crystal; symmetry; theory; remark; net moment [μB/atom]
Li3Sc5Te8; R-3m; r²SCAN+rVV10; -; 0.0
Sr2CuGa; R3m, #160; r2SCAN meta-GGA; the magnetic order is undecided; 0.1
BiInTa2O8; P-1, #2; r2SCAN meta-GGA; -; 0.0
Bi3Cu2Sb3O14; R-3m, #166; r2SCAN meta-GGA; the magnetic order is undecided; 0.1
Ga2TeSe2; Cc, #9; r2SCAN meta-GGA; -; 0.0
Ba2Sn3O8; C2/m, #12; r²SCAN+rVV10; -; 0.0
Sr5Al6; P-6m2; r2SCAN meta-GGA; -; 0.0
Bi6MoO12; R-3, #148; r²SCAN+rVV10; -; 0.0
Ba2YInSe5; Cmc21, #36; HSE06 hybrid DFT; -; 0.0
CaSc4Si3O13; P63, #173; r2SCAN meta-GGA; -; 0.0
SrZnPF; P4/nmm; r2SCAN meta-GGA; -; 0.0
CuZn2AlSe4; I-4, #82; r2SCAN meta-GGA; -; 0.0
La4SiO2; R-3m, #166; r2SCAN meta-GGA; the magnetic order is undecided; 0.1
bct tin; I4/mmm, #139; r²SCAN+rVV10; -; 0.0
CsZnI3; Cmc21, #36; r²SCAN+rVV10; -; 0.0
Sc3Ni4Ge2Si2; Immm, #71; r2SCAN meta-GGA; -; 0.0